Within GGA-PBEsol, B migration by the interstitial mechanism in zinc-blende GaAs (F-43m) (path: the lowest for long-range travel, charge +1) (remark: a rival form or path lies close; the same calculation in r2SCAN missed its lab check) is found to have a lowest principal value of the migration dipole tensor, P_saddle − ⟨P_ground⟩ with the ground state averaged over its orientations (positive when it dilates the lattice) of -5.4 eV, a second-largest eigenvalue of the migration dipole tensor P_sad − ⟨P_gs⟩, ground state averaged over its orientations, positive sign for dilation of 0.0 eV and a largest principal value of the saddle-point elastic dipole tensor relative to the orientationally averaged ground-state dipole tensor (positive for lattice expansion) of 7.4 eV.
Within GGA-PBEsol, migration of the hydrogen interstitial in hexagonal GaN (path: the lowest for long-range travel within one plane, charge +1) (remark: a rival form or path lies close; not checked against measurements) is found to have a lowest principal value of the migration dipole tensor, P_saddle − ⟨P_ground⟩ with the ground state averaged over its orientations (positive when it dilates the lattice) of -10.5 eV, a second-largest eigenvalue of the migration dipole tensor P_sad − ⟨P_gs⟩, ground state averaged over its orientations, positive sign for dilation of -4.7 eV and a largest principal value of the saddle-point elastic dipole tensor relative to the orientationally averaged ground-state dipole tensor (positive for lattice expansion) of -0.5 eV.
Migration of the copper interstitial in monoclinic HfO2 (path: the lowest for long-range travel, charge +2) was studied in r²SCAN (remark: a rival form or path lies close; the supercell may bias an open shell's anisotropy; not checked against measurements), where its lowest principal value of the migration dipole tensor, P_saddle − ⟨P_ground⟩ with the ground state averaged over its orientations (positive when it dilates the lattice) equals 0.5 eV, its second-largest eigenvalue of the migration dipole tensor P_sad − ⟨P_gs⟩, ground state averaged over its orientations, positive sign for dilation equals 10.9 eV and its largest principal value of the saddle-point elastic dipole tensor relative to the orientationally averaged ground-state dipole tensor (positive for lattice expansion) equals 17.5 eV.
Mg migration by the interstitial mechanism in C (Fd-3m) (path: the lowest for long-range travel, charge +2) was studied in r²SCAN (remark: this method missed its lab check), where its lowest principal value of the migration dipole tensor, P_saddle − ⟨P_ground⟩ with the ground state averaged over its orientations (positive when it dilates the lattice) equals -24.2 eV, its second-largest eigenvalue of the migration dipole tensor P_sad − ⟨P_gs⟩, ground state averaged over its orientations, positive sign for dilation equals 17.8 eV and its largest principal value of the saddle-point elastic dipole tensor relative to the orientationally averaged ground-state dipole tensor (positive for lattice expansion) equals 17.8 eV.
Hf migration by the vacancy mechanism in wurtzite AlN (P63mc) (path: the lowest for long-range travel, on Al's site, paired with a vacancy of Al, charge -2) was studied in r²SCAN (remark: a rival form or path lies close; not checked against measurements), where its lowest principal value of the migration dipole tensor, P_saddle − ⟨P_ground⟩ with the ground state averaged over its orientations (positive when it dilates the lattice) equals -7.8 eV, its second-largest eigenvalue of the migration dipole tensor P_sad − ⟨P_gs⟩, ground state averaged over its orientations, positive sign for dilation equals 1.3 eV and its largest principal value of the saddle-point elastic dipole tensor relative to the orientationally averaged ground-state dipole tensor (positive for lattice expansion) equals 17.9 eV.
Migration of the tantalum interstitial in diamond cubic Si (path: the lowest for long-range travel, charge +1) was studied in GGA-PBEsol (remark: the same calculation in r2SCAN missed its lab check), where its lowest principal value of the migration dipole tensor, P_saddle − ⟨P_ground⟩ with the ground state averaged over its orientations (positive when it dilates the lattice) equals 3.1 eV, its second-largest eigenvalue of the migration dipole tensor P_sad − ⟨P_gs⟩, ground state averaged over its orientations, positive sign for dilation equals 6.0 eV and its largest principal value of the saddle-point elastic dipole tensor relative to the orientationally averaged ground-state dipole tensor (positive for lattice expansion) equals 13.4 eV.
Within GGA-PBEsol, Be migration by the vacancy mechanism in α-Al2O3 (R-3c) (path: the lowest for long-range travel within one plane, on Al's site, paired with a vacancy of Al, charge -4) (remark: the pair may not be bound; a rival form or path lies close; not checked against measurements) is found to have a lowest principal value of the migration dipole tensor, P_saddle − ⟨P_ground⟩ with the ground state averaged over its orientations (positive when it dilates the lattice) of -2.0 eV, a second-largest eigenvalue of the migration dipole tensor P_sad − ⟨P_gs⟩, ground state averaged over its orientations, positive sign for dilation of 7.9 eV and a largest principal value of the saddle-point elastic dipole tensor relative to the orientationally averaged ground-state dipole tensor (positive for lattice expansion) of 19.0 eV.
Within r²SCAN, Zn migration by the vacancy mechanism in α-Ti (P63/mmc) (path: the lowest for long-range travel within one plane, on Ti's site, paired with a vacancy of Ti) (remark: a rival form or path lies close; the same calculation in PBEsol missed its lab check) is found to have a lowest principal value of the migration dipole tensor, P_saddle − ⟨P_ground⟩ with the ground state averaged over its orientations (positive when it dilates the lattice) of -3.5 eV, a second-largest eigenvalue of the migration dipole tensor P_sad − ⟨P_gs⟩, ground state averaged over its orientations, positive sign for dilation of -2.7 eV and a largest principal value of the saddle-point elastic dipole tensor relative to the orientationally averaged ground-state dipole tensor (positive for lattice expansion) of 8.2 eV.